Computed values

Q: What does r²SCAN+rVV10 give for KMo2O4 (space group P-1, #2)?
A: The magnetic moment per atom is 0.0 Bohr magnetons per atom.

Task: estimate the DFT-r2SCAN result for NiPdSi (space group P-62m, #189).
Answer: bulk modulus K 205 GPa

Q: What does DFT-HSE06 give for Sb4Te3Se3 (space group R3m, #160)?
A: The calculated electronic band gap is 0.3 eV.
In experiments on Sb2Se1.5Te1.5 (alloy), the optical gap is 0.09 eV (optical properties).

Q: What does DFT-r2SCAN give for WPN3 (space group P-62m, #189)?
A: The average volume per atom is 10 Å3/atom.